According to PBEsol on rescaled r2SCAN geometries, a freestanding 1.12 nm thick membrane with (111) surface orientation, made of CoSi<sub>2</sub> (No. 225) (11 atomic layers, symmetric Si termination, as-cut d<sub>12</sub> = 1.53 Å to the subsurface Si layer) (remark: this method missed its lab check on elements' work functions) has a Φ of 5.58 eV. According to r2SCAN + a Boltzmann size-effect model, Heusler ScCu<sub>2</sub>In (no grain boundaries, completely diffuse surface scattering, orientation average) (remark: not checked against measurements; its bulk resistivity comes from a calculation that missed its lab check) has a ρ(295 K) of a square wire, w = h = 5 nm of 41.6 μΩ cm, a ρ(295 K) of a square wire, w = h = 10 nm of 27.6 μΩ cm, a ρ(295 K) of a square wire, w = h = 20 nm of 20.5 μΩ cm and a ρ(295 K) of a square wire, w = h = 50 nm of 16.4 μΩ cm. At the LDA level, a periodic (001) heterostructure of rutile-structured TiO<sub>2</sub> and GeO<sub>2</sub> (1 and 3 cation planes in turn, stress-free, space group Cmmm, the ideal rutile cell's axes a ≤ b, single domain at 0 K and fixed strain) (remark: the same calculation in r2SCAN+rVV10 missed its lab check; undoped rutile TiO2 comes out much too soft) shows an average total (electronic + ionic) dielectric constant of 23.1, a static dielectric constant along the stacking direction of 18.4, a static dielectric constant along a of 25.4, a static permittivity in the b direction of 25.4 and a c-axis static κ of 18.4. At the ωB97M-V//ωB97X-D3(BJ) level, the gas-phase ion-pair dissociation e⁻ + GaH<sub>3</sub>(OH<sub>2</sub>) → GaH<sub>2</sub>(OH<sub>2</sub>)⁺ + H⁻ + e⁻ (remark: not checked against measurements) shows a thermodynamic energy threshold E<sub>thr</sub> at 0 K of 8.48 eV. At the B2GP-PLYP-D3(BJ)//ωB97X-D3(BJ) level, the gas-phase dissociation InMe2(GeH3) → InMe2 + GeH3 (remark: not checked against measurements) shows a BDE at 0 K of 2.67 eV. At the HSE06+rVV10 on r2SCAN+rVV10 geometries level, single Y adatom on a free-standing pristine 1H-MoS<sub>2</sub> monolayer (remark: not checked against measurements) shows a through-sheet diffusion barrier from where the atom lands of 3.59 eV. According to RPBE//r2SCAN+rVV10, the reaction O-AlMe2* + H → O-AlMe* + CH4 (ligand's removal by a hydrogen atom; following O-H* + AlMe3 → O-AlMe2* + CH4; the grafted Al is bonded to one O and one OH of the surface) on silanol-terminated SiO<sub>2</sub>(101) in the α-cristobalite structure, α<sub>OH</sub> = 4.9 OH/nm² (single silanols only) (surface cell area 1.63 nm²) (remark: not checked against measurements) has an activation energy from the adsorbed state of 0.61 eV, a ΔE‡ measured from the infinitely separated reactants of 0.68 eV, an energy barrier of the reverse surface reaction, from adsorbed products of 1.85 eV and an energetic span of the reaction path, desorption included (largest rise from any state to a later one) of 0.68 eV. According to HSE06 on r2SCAN+rVV10 geometries, Gd–Si co-doped polar o-phase HfO<sub>2</sub> (Pca2_1) with Gd on 6.25% and Si on 3.12% of cation sites, compensated by vacancies on 1.56% of O sites (zero stress, single Hf<sub>29</sub>Gd<sub>2</sub>SiO<sub>63</sub> SQS, homogeneous polarization switching via Pbcm, O ions crossing the cation planes) (remark: 4f levels left out) has a computed electronic band gap (at the transition state) of 5.31 eV. At the r²SCAN level, a Ga atom (with a share of the trapped electrons; neighbours O at 1.88, 1.91 and 1.93 Å; nearest metal Ga at 2.67 Å; 1.6 Å from the defect) at an O vacancy (charge 0; the missing O was bonded to 2 Ga and 1 Zn; nearest metals Ga at 1.6 Å, Ga at 1.7 Å, Zn at 2.6 Å, Ga at 3.3 Å and Zn at 3.5 Å) in amorphous InGaZnO<sub>4</sub> with a low mass density of 5.24 g cm⁻³ (remark: not checked against measurements; a learned potential made the glass; with the core hole its sign may differ) shows a Ga 1s binding energy shift in the initial-state approximation, relative to the Ga mean in the pristine film of 0.48 eV and a ΔE<sub>B</sub>(Ga 1s, initial state) with respect to the same site in the defect-free cell of 0.04 eV. At the PBE0-D3(BJ)//ωB97X-D3(BJ) level, the gas-phase dissociative electron attachment e⁻ + WO2 → WO + O⁻ (remark: not checked against measurements; a ground state's spin is unsure) shows a thermodynamic energy threshold E<sub>thr</sub> at 0 K of 5.38 eV. At the r2SCAN+rVV10//rev-vdW-DF2 level, the reaction CHCHCCH* + O* → CHCCHC* + OH* on the Ir(211) surface (remark: not checked against measurements) shows a reaction energy for separately adsorbed reactants and products of 0.25 eV. According to ωB97M-V/SMD//B3LYP-D4, the Ta–N bond-breaking step in wet etching of surface-oxidized tantalum nitride by aqueous HF with H<sub>3</sub>O⁺ (TaO(OH)<sub>2</sub>-NHTaO(OH)<sub>2</sub> cluster) (microsolvated by 3 additional H2O, c(preassociated etchant) = 1 mol/L, entering ligand first adds to the metal center) (remark: this method missed its lab check; includes the metal's uptake of water; the metal may hold too few waters; forms with a further bridge, which can be much lower, were left out) has a Gibbs free energy of the reactant complex relative to the separated reactants at 25 °C of -122.3 kJ mol⁻¹, a relative Gibbs energy of TS1 (Ta-F bond forming and H transfer, 25 °C, separated reactants taken as zero) of -111.5 kJ mol⁻¹, a relative free energy of the pre-cleavage intermediate carrying a new non-aqua ligand on the metal (25 °C, sum of isolated reactants set to zero) of -178.7 kJ mol⁻¹, a ΔG(isolated reactants → transition state 2) for cleavage of the Ta–N bond at 25 °C of -124.1 kJ mol⁻¹ and a ΔG of the product complex vs. separated reactants (25 °C) of -226.4 kJ mol⁻¹.